K2Cd2AsI3 (space group #115); r2SCAN+rVV10; theoretical density: 4.34 g/cm³; cohesive energy Ec: 2.48 eV atom⁻¹
KCu3WS4 (space group #4); r²SCAN; theoretical density: 4.27 g/cm³
Ti4O4N (space group #87); r²SCAN; theoretical density: 4.92 g/cm³; ΔE vs. competing phases: 50 meV/atom; cohesive energy Ec: 6.64 eV atom⁻¹; total DOS at the Fermi energy: 0.25 per eV per atom
GaAl4As5 (space group #82); r2SCAN+rVV10; theoretical density: 4.04 g/cm³; ΔE vs. competing phases: 2 meV/atom; cohesive energy Ec: 3.90 eV atom⁻¹